With r2SCAN+rVV10, we obtain for CrTi4CN4 in C2/m, No. 12 (remark: not the ground state; doubtful: the average over energy may be far from the value at the Fermi level itself, and can even change the other way) a N(E) within ~0.4 eV of E_F of 0.361 states/eV per atom. With r2SCAN, we obtain for IrTi2Zr in Ama2, No. 40 an average volume per atom of 17 Å³/atom. Calculations on a (100)-oriented Cr2Y2CSi2 surface in C2/m, No. 12 (film 4.3 angstroms in thickness) with r2SCAN yield a ⟨d_NN⟩ of 2.229 angstrom, a distance between the top and bottom atomic planes of the slab of 3.437 angstrom and a separation of the closest pair of atoms of 1.894 angstrom. With r2SCAN, we obtain for a neutral K vacancy in WK3S4 in I-43m, No. 217 (32-atom simulation cell) an average displacement of first-nearest-neighbor atoms away from the defect site of -0.052 angstrom and a max. displacement of host atoms of 0.467 angstrom.